First-principles data

Calculations on Si on Zr's site next to Ti on Zr's site in monoclinic ZrO2 [P21/c] (in its lowest form at each charge) with HSE06 (remark: not checked against measurements) yield a (0/−1) CTL above the VBM of 3.67 eV, a pressure derivative of the (0/-1) level position above the valence-band maximum of 14 meV/GPa and a shift per unit pressure of the (0/-1) trap depth measured from the conduction band edge, EC − ET of -18 meV/GPa.
With r²SCAN, we obtain for Nb on Hf's site next to Si on Hf's site in monoclinic HfO2 [P21/c] (net spin 1 μB at charge 0 and 2 μB at charge -1, in a metastable form at charge 0) (remark: this method missed its lab check) a (0/−1) CTL above the VBM of 3.59 eV and a (0/−1) CTL below the CBM of 0.99 eV.